Computed values

Crystal & Symmetry & System & Functional & Result \\
\hline
monoclinic Al2NaS3I & Cm & - & PBEsol & lowest optical phonon at the zone centre (negative if imaginary) 35.75 cm⁻¹; mean electronic relative permittivity 4.071; long-wavelength refractive index (mean over directions) 2.018 \\
Sr2PbO4 & Pbam & - & PBEsol & lowest optical phonon at the zone centre (negative if imaginary) 68.20 cm⁻¹; mean lattice thermal conductivity at 300 K 6.416 W/(m K); mean lattice thermal conductivity at 300 K with a single isotope of each element 6.429 W/(m K) \\
cubic SnPd2Cu & Fm-3m & - & HSE06 & lowest optical phonon at the zone centre (negative if imaginary) 124.3 cm⁻¹ \\
CdRhNiSn & F-43m & - & MACE-MPA-0 (machine-learned potential) & lowest optical phonon at the zone centre (negative if imaginary) 111.8 cm⁻¹ \\
monoclinic WSrCd2O6 & C2/m & - & PET-OMAD-S+D3(BJ) (machine-learned potential) & lowest optical phonon at the zone centre (negative if imaginary) 57.38 cm⁻¹ \\
rhombohedral La4Ca3O9 & R32 & - & MACE-MPA-0 (machine-learned potential) & lowest optical phonon at the zone centre (negative if imaginary) -103.8 cm⁻¹ \\
Cd2Zn3S4Se & R3m & - & Stillinger-Weber (force field) & lowest optical phonon at the zone centre (negative if imaginary) 49.97 cm⁻¹ \\
hexagonal Ni5Ta & P-62m & -4.5% [0001] uniaxial strain & MACE-MPA-0 (machine-learned potential) & lowest optical phonon at the zone centre (negative if imaginary) 138.1 cm⁻¹ \\